compound, symmetry, theory, remark, result, expt.
P63/mcm Hf5Ge3(10-10) on P4/nmm SnO(001), -, r²SCAN+rVV10 with HSE06 band edges, this method failed a lab check: a barrier's change between two metals on one substrate, n-type SBH -0.161 eV; p-type SBH 0.403 eV, -
InGaSb2(112) [zincblende (110)] with a CsBr(110) overlayer, -, r²SCAN+rVV10 with HSE06 band edges, -, band offset VBM(CsBr) − VBM(InGaSb2) -3.22 eV; band offset CBM(CsBr) − CBM(InGaSb2) 2.23 eV, -
C3VZr5, C2/m, r2SCAN, -, largest atom-resolved magnetic moment 0.98 μ_B; J_s 0.00 T; magnitude of the spin polarization at the Fermi level 0.00 %; magnetic energy difference ΔE = E_other − E_FM (lowest-energy other order) -39 meV per magnetic atom, -
Sn(100) on Al-ended Ta2AlC(0001) (211 MAX structure), -, r²SCAN+rVV10, -, work of interfacial separation per unit area 1.83 J m-2; adhesion energy W_ad (capped at twice the metal's surface energy) 1.19 J m-2; contact angle (CA) 0 degrees; vertical distance across the interface 2.50 Å, -
Al2Co3Fe, P4/mmm, r2SCAN, -, largest atom-resolved magnetic moment 3.03 μ_B; J_s 0.89 T; magnitude of the spin polarization at the Fermi level 40 %; magnetic energy difference ΔE = E_other − E_FM (lowest-energy other order) 21 meV per magnetic atom, -
Sb2S3(100) on KMgH3(110), -, r²SCAN+rVV10, -, interface separation energy 0.481 J m-2; shortest nearest-neighbor distance across the interface 2.27 Å; interface dipole barrier 0.317 eV, -
film of VB2(10-11) on Ba2NF(10-14), -, r²SCAN+rVV10 with HSE06 band edges, this method failed a lab check: a barrier's change between two metals on one substrate, n-type SBH 0.866 eV; p-type SBH 0.973 eV, -
Ni5Ge3(100) on cubic GaN(100), -, r²SCAN+rVV10, this method failed a lab check: work of separation, interface separation energy 3.85 J m-2, -
1L GaS in contact with Td-MoTe2, -, r²SCAN+rVV10 with HSE06 band edges, "this method failed a lab check: a barrier's change between two contacts, against spectra", n-type SBH 1.22 eV; p-type SBH 2.06 eV, -
Ta3N5(001) with a Nd2O2Se(0001) overlayer, -, r²SCAN+rVV10 with HSE06 band edges, 4f levels left out, band offset VBM(Nd2O2Se) − VBM(Ta3N5) 0.340 eV; band offset CBM(Nd2O2Se) − CBM(Ta3N5) 1.09 eV, -
β-Ga0.75Al1.25O3–β-Al1.5In0.25Ga0.25O3 heterointerface (substrate: β-Al0.5Ga1.5O3(001)), -, a dielectric-dependent hybrid + SOC, this method failed a lab check: barrier for holes, band offset VBM(β-Ga0.75Al1.25O3) − VBM(β-Al1.5In0.25Ga0.25O3) 0.0729 eV, -
film of Cu(110) on InP(110), -, r²SCAN+rVV10 with HSE06 band edges, this method failed a lab check: a barrier's change between two metals on one substrate, n-type SBH 0.450 eV; p-type SBH 0.932 eV, "Cu on InP: Schottky barrier for electrons 0.49 eV ((110) face, 300 K, n-type, atomically clean surface, C-V), Schottky barrier for holes 0.85 eV ((110) face, 300 K, p-type, chemically etched surface, I-V)"
PbS(100) with a PbSe(100) overlayer, -, r²SCAN+rVV10 with HSE06 band edges, -, band offset VBM(PbSe) − VBM(PbS) 0.00569 eV; band offset CBM(PbSe) − CBM(PbS) -0.127 eV, -
I41/amd Sn(110) on I4/mmm WSi2(101), -, r²SCAN+rVV10, -, interface separation energy 1.99 J m-2; shortest nearest-neighbor distance across the interface 2.75 Å; work function of Sn minus that of WSi2 -0.643 eV, -
Ge(100) with a Cu2CdSiTe4(001) overlayer, -, r²SCAN+rVV10 with HSE06 band edges, -, band offset VBM(Cu2CdSiTe4) − VBM(Ge) -0.813 eV; band offset CBM(Cu2CdSiTe4) − CBM(Ge) -0.344 eV, -
Pm-3m ScF3(110) on Pnma LaInO3(100), -, r²SCAN+rVV10 with HSE06 band edges, -, band offset VBM(ScF3) − VBM(LaInO3) -3.35 eV; band offset CBM(ScF3) − CBM(LaInO3) 1.10 eV, -
P-3m1 Mg3Sb2(10-11) on Pnnm RuAs2(101), -, r²SCAN+rVV10 with HSE06 band edges, -, band offset VBM(Mg3Sb2) − VBM(RuAs2) 0.136 eV; band offset CBM(Mg3Sb2) − CBM(RuAs2) -0.345 eV, -
P21/m HfSe3(001) on P21 HfZrO4(001) [ferroelectric hafnia (100)], -, r²SCAN+rVV10 with HSE06 band edges, -, band offset VBM(HfSe3) − VBM(HfZrO4) 2.72 eV; band offset CBM(HfSe3) − CBM(HfZrO4) -2.18 eV, -
Zn0.9375Mg0.0625S0.125Se0.875–Zn0.9375Hg0.0625Se heterointerface (substrate: GaAs(001)), -, HSE06 + SOC, -, band offset CBM(Hg0.0625Zn0.9375Se) − CBM(Zn0.9375Mg0.0625S0.125Se0.875) -0.177 eV; band offset VBM(Zn0.9375Mg0.0625S0.125Se0.875) − VBM(Hg0.0625Zn0.9375Se) -0.178 eV; computed E_g(Zn0.9375Mg0.0625S0.125Se0.875) 2.43 eV; computed E_g(Zn0.9375Hg0.0625Se) 2.07 eV, -
film of ScPt3(110) on ZnSnAs2(110), -, r²SCAN+rVV10 with HSE06 band edges, this method failed a lab check: a barrier's change between two metals on one substrate, n-type SBH 0.225 eV; p-type SBH 0.418 eV, -
ordered Ge0.125Si0.875, R3m, r2SCAN, -, formation energy 0.01 eV atom⁻¹, -
"In(101) on Ta2C(0001), coincidence cell 4", -, r²SCAN+rVV10, -, interface separation energy 3.31 J m-2; shortest nearest-neighbor distance across the interface 2.93 Å; work function of In minus that of Ta2C -1.07 eV, -
Bi in Cu, -, r2SCAN, -, change in stacking fault energy per unit solute concentration -8.45 mJ/m² per at.%; stacking fault energy at zero solute concentration 51.1 mJ/m²; excess volume per solute atom 16.3 Å^3, -
"Im-3m V(100) on P63/mmc MgMoN2(10-10), fit 4", -, r²SCAN+rVV10, this method failed a lab check: work of separation, interface separation energy 3.05 J m-2, -
film of NbSe2(0001) on Cu2MgSiSe4(110), -, r²SCAN+rVV10 with HSE06 band edges, this method failed a lab check: a barrier's change between two metals on one substrate, n-type SBH 1.60 eV; p-type SBH 0.519 eV, -
Bi2Al4O9(100) on InP(110), -, r²SCAN+rVV10, -, interface separation energy 0.644 J m-2; shortest nearest-neighbor distance across the interface 2.10 Å; interface dipole barrier -1.21 eV, -
Ga3Ir on amorphous ZrO2, -, r²SCAN with HSE06 band edges, a learned potential made the glass; doubtful, p-type SBH 4.13 eV, -
Ca2Hg, Pnma, r2SCAN, -, mean atomic volume 31.2 Å3/atom, -
TiAl3(001) on MgRh2O4(100), -, r²SCAN+rVV10, -, shortest nearest-neighbor distance across the interface 1.77 Å; interface dipole barrier -1.21 eV, -
"film of PtIn2(111) on AlSb(111)B, coincidence cell 2", -, r²SCAN+rVV10 with HSE06 band edges, this method failed a lab check: a barrier's change between two metals on one substrate, n-type SBH 1.41 eV; p-type SBH 0.142 eV, -
"YCuO2(11-22) with an AlInAs2(100) [zincblende (110)] overlayer, coincidence cell 2", -, r²SCAN+rVV10 with HSE06 band edges, -, band offset VBM(AlInAs2) − VBM(YCuO2) 1.19 eV; band offset CBM(AlInAs2) − CBM(YCuO2) -1.34 eV, -
Be2CuGaS4, I-42m, r2SCAN, -, work of adhesion W_ad on Ag(001) (r2SCAN) 0.68 J m-2; wetting ratio W_ad/2γ with Ag(001) (r²SCAN) 0.34, -